First-principles data

| compound | symmetry | case | method | remark | result |
|---|---|---|---|---|---|
| quartz (silicon dioxide) | No. 154 | Hf<sub>Si</sub>–O<sub>i</sub>, charge -1, C1 symmetry, atom: the defect's O, with 1 Si, 1 Hf and 1 O as neighbours | DFT-r2SCAN | - | largest eigenvalue of the on-site force-constant matrix (all other atoms held fixed) 18.6 eV/Å²; second-largest eigenvalue of the single-atom Hessian (all other atoms frozen) 15.8 eV/Å²; lowest eigenvalue of the single-atom Hessian (all other atoms frozen) 5.32 eV/Å² |
| beta-silicon nitride | - | O<sub>N</sub>–O<sub>i</sub>, charge 0, Cs symmetry, atom: the defect's O with the shorter distance to its nearest Si, with 1 Si as neighbours | DFT-r2SCAN | - | largest eigenvalue of the on-site force-constant matrix (all other atoms held fixed) 32.6 eV/Å²; second-largest eigenvalue of the single-atom Hessian (all other atoms frozen) 6.03 eV/Å²; lowest eigenvalue of the single-atom Hessian (all other atoms frozen) 3.75 eV/Å² |
| monoclinic zirconium oxide | No. 14 | Ta<sub>Zr</sub>–H<sub>i</sub>, charge 0, C1 symmetry, atom: the defect's H, with 1 Ta, 2 O and 1 Zr as neighbours | DFT-r2SCAN | - | largest eigenvalue of the on-site force-constant matrix (all other atoms held fixed) 13.0 eV/Å²; second-largest eigenvalue of the single-atom Hessian (all other atoms frozen) 5.61 eV/Å²; lowest eigenvalue of the single-atom Hessian (all other atoms frozen) 3.49 eV/Å²; ΔZPE (H − D, harmonic approximation) 73 meV |
| 4H-silicon carbide | - | B<sub>C</sub> center, 4H polytype, charge -1, C3v symmetry, atom: the defect's B, with 4 Si as neighbours | DFT-r2SCAN | - | largest eigenvalue of the on-site force-constant matrix (all other atoms held fixed) 27.1 eV/Å²; second-largest eigenvalue of the single-atom Hessian (all other atoms frozen) 26.9 eV/Å²; lowest eigenvalue of the single-atom Hessian (all other atoms frozen) 26.7 eV/Å² |
| IGZO | No. 10 | V<sub>Zn</sub>–H<sub>i</sub>, Ga and Zn ordered in rows, charge -1, Cs symmetry, atom: the defect's H, with 1 O as neighbours | DFT-r2SCAN | - | largest eigenvalue of the on-site force-constant matrix (all other atoms held fixed) 43.5 eV/Å²; second-largest eigenvalue of the single-atom Hessian (all other atoms frozen) 2.19 eV/Å²; lowest eigenvalue of the single-atom Hessian (all other atoms frozen) 1.88 eV/Å²; ΔZPE (H − D, harmonic approximation) 86 meV |
| alpha-aluminium oxide | - | N<sub>O</sub> center, charge +3, C1 symmetry, atom: the defect's N, with 2 O and 3 Al as neighbours | DFT-r2SCAN | the structure may be metastable in r2SCAN | largest eigenvalue of the on-site force-constant matrix (all other atoms held fixed) 29.4 eV/Å²; second-largest eigenvalue of the single-atom Hessian (all other atoms frozen) 19.5 eV/Å²; lowest eigenvalue of the single-atom Hessian (all other atoms frozen) 17.7 eV/Å² |
| c-silicon | - | Au<sub>Si</sub>–H<sub>i</sub>, charge 0, Cs symmetry, atom: the defect's H, with 1 Si and 1 Au as neighbours | DFT-r2SCAN | the ground state's spin is unsure | largest eigenvalue of the on-site force-constant matrix (all other atoms held fixed) 9.05 eV/Å²; second-largest eigenvalue of the single-atom Hessian (all other atoms frozen) 3.80 eV/Å²; lowest eigenvalue of the single-atom Hessian (all other atoms frozen) 0.56 eV/Å²; ΔZPE (H − D, harmonic approximation) 53 meV |
| monoclinic hafnium dioxide | - | C<sub>O</sub>–H<sub>i</sub>, charge +3, at a 3-fold site of O, C1 symmetry, atom: the defect's C, with 1 H, 2 O and 3 Hf as neighbours | DFT-r2SCAN | - | largest eigenvalue of the on-site force-constant matrix (all other atoms held fixed) 51.4 eV/Å²; second-largest eigenvalue of the single-atom Hessian (all other atoms frozen) 28.3 eV/Å²; lowest eigenvalue of the single-atom Hessian (all other atoms frozen) 24.6 eV/Å² |
| wurtzite zinc(II) oxide | - | F<sub>O</sub>–V<sub>O</sub>, charge +1, Cs symmetry, atom: the defect's F, with 4 Zn as neighbours | DFT-r2SCAN | - | largest eigenvalue of the on-site force-constant matrix (all other atoms held fixed) 4.95 eV/Å²; second-largest eigenvalue of the single-atom Hessian (all other atoms frozen) 4.75 eV/Å²; lowest eigenvalue of the single-atom Hessian (all other atoms frozen) 2.79 eV/Å² |
| α-germanium | - | N<sub>Ge</sub>–P<sub>Ge</sub>, at the measured lattice, charge 0, C3v symmetry, atom: the defect's P, with 3 Ge as neighbours | DFT-r2SCAN | - | largest eigenvalue of the on-site force-constant matrix (all other atoms held fixed) 10.8 eV/Å²; second-largest eigenvalue of the single-atom Hessian (all other atoms frozen) 10.8 eV/Å²; lowest eigenvalue of the single-atom Hessian (all other atoms frozen) 6.40 eV/Å² |
| hafnon (hafnium orthosilicate) | - | H<sub>i</sub>–H<sub>i</sub>, charge 0, C2 symmetry, atom: one of the defect's two H, with 1 H and 1 Hf as neighbours | DFT-r2SCAN | - | largest eigenvalue of the on-site force-constant matrix (all other atoms held fixed) 37.6 eV/Å²; second-largest eigenvalue of the single-atom Hessian (all other atoms frozen) 3.80 eV/Å²; lowest eigenvalue of the single-atom Hessian (all other atoms frozen) 2.55 eV/Å²; ΔZPE (H − D, harmonic approximation) 75 meV |
| wurtzite GaN | P63mc | interstitial H next to interstitial H, charge 0, C3v symmetry, atom: one of the defect's two H, with 1 H as neighbours | DFT-r2SCAN | - | largest eigenvalue of the on-site force-constant matrix (all other atoms held fixed) 37.0 eV/Å²; second-largest eigenvalue of the single-atom Hessian (all other atoms frozen) 4.33 eV/Å²; lowest eigenvalue of the single-atom Hessian (all other atoms frozen) 4.27 eV/Å²; ΔZPE (H − D, harmonic approximation) 83 meV |